Simulation summary

With r2SCAN+rVV10, we obtain for the reaction O-H* + BCl3 → O-BCl2* + HCl on amorphous HfO2 with 6.7 OH per nm² (1.19 nm² cell) (remark: one patch of a glass that a learned potential made) a length of the new B-O bond in the product of 1.29 angstrom.